First-principles data

## strontium ruthenium oxide SrRu<sub>2</sub>O<sub>6</sub> (P-31m), Ir<sub>Ru</sub> center, 1 in 6
PBEsol+SOC results
remark: doubtful: the moment doesn't fit the electron count, so bands are partly filled on this k-mesh
total spin magnetic moment of the cell: 0.845 μ_B
largest local magnetic moment (spin contribution): 0.200 μ_B
max. abs. orbital moment on a single atom: 0.007 μ_B

## In6GaP4As3 (Cm), neutral As vacancy (next to 1 Ga and 3 In), 42-atom cell
r²SCAN+D3(BJ) results
remark: doubtful: the moment doesn't fit the electron count, so bands are partly filled on this k-mesh
total spin magnetic moment of the cell: 0.875 μ_B
largest local magnetic moment (spin contribution): 0.094 μ_B

## In<sub>2</sub>Al<sub>6</sub>AsSb<sub>7</sub> (P3m1), S<sub>Sb</sub> center (site 6 of 7), 1 in 28
r²SCAN+rVV10 results
remark: doubtful: the moment doesn't fit the electron count, so bands are partly filled on this k-mesh
total spin magnetic moment of the cell: 0.556 μ_B
largest local magnetic moment (spin contribution): 0.037 μ_B

## CaF2 (Fm-3m), Ni substituting for Ca, 1 in 8
r²SCAN results
total spin magnetic moment of the cell: 2 μ_B
largest local magnetic moment (spin contribution): 1.789 μ_B

## InAlAsSb (Pmn2<sub>1</sub>), Vac<sub>In</sub><sup>0</sup> center, 32-atom cell
HLE16 results
remark: doubtful: the moment doesn't fit the electron count, so bands are partly filled on this k-mesh
total spin magnetic moment of the cell: 1.892 μ_B
largest local magnetic moment (spin contribution): 0.395 μ_B

## rubidium potassium platinum telluride RbKPtTe<sub>2</sub> (Imm2), Vac<sub>Rb</sub><sup>0</sup> center, 40-atom cell
HSE06 results
remark: doubtful
total spin magnetic moment of the cell: 1 μ_B

## MgLa<sub>2</sub>GeO<sub>6</sub> (R-3), Fe<sub>Mg</sub> center, 1 in 4
r²SCAN+rVV10 results
total spin magnetic moment of the cell: 4 μ_B
largest local magnetic moment (spin contribution): 3.503 μ_B

## AgCrP<sub>2</sub>S<sub>6</sub> (silver chromium thiophosphate) (P2/c), Hg<sub>Ag</sub> center, 1 in 4
TASK results
remark: not the ground state
total spin magnetic moment of the cell: 13 μ_B
largest local magnetic moment (spin contribution): 3.432 μ_B